Computed values

According to PBEsol, CrAl3 (space group I4/mmm) (remark: not the ground state) has a density of states within about 0.2 eV of the Fermi energy of 0.484 states/eV per atom, a spin polarization near the Fermi level of 18.17 % and a maximum site-projected spin moment of 2.114 Bohr magnetons. At the mBEEF level, Pd6Ag2B (space group Fm-3m) shows a density of states within about 0.2 eV of the Fermi energy of 0.383 states/eV per atom.